Computed values

PBE predicts that tungsten molybdenum telluride (WMo<sub>3</sub>Te<sub>8</sub>) [Imm2] has a theoretical E<sub>g</sub> of 0.70 eV.
PET-OMat-S (machine-learned potential) gives Ti2TaNbCo8 [P3m1] an incompressibility of 188 GPa.
PBE gives intermetallic Fe<sub>4</sub>PtNi<sub>3</sub> [C2/m] (+2% biaxial strain parallel to (001)) a net spin moment of 1.61 μB/atom.
PET-OMat-S (machine-learned potential) gives Ti2SiGe [Pmmm] a formation energy from the elements of -0.49 eV atom⁻¹.